First-principles data

When a surface Si atom (bonded to H and 3 Si; 1.7 Å below the surface's top heavy atom; one of 4 alike) of Si(100)(2×1) with 0.5 ML NH2 and 0.5 ML H paired on each dimer, with NH2 confined to one side of the row is calculated with r²SCAN+rVV10, the bond length Si-H is 1.50 Å, the shortest bond length Si-Si is 2.35 Å and the longest bond length Si-Si is 2.42 Å.
When a Si atom (in ClHSi; bonded to H and Cl, and to Co and Si of the surface) of reacted SiH2Cl2 (split into ClH2Si (on Co and Si) and Cl (on Co and Si)) on bare CoSi2(111), ending in a Si-Co-Si trilayer (coverage 0.91 per nm²) is calculated with r²SCAN+rVV10 (remark: other products may be lower), the bond length Si-H is 1.48 Å, the bond length Si-Cl is 2.06 Å, the bond length Si-Co (to the surface) is 2.20 Å, the bond length Si-Si (to the surface) is 2.44 Å and the height above the adsorbate-free surface's top heavy atom is 1.7 Å.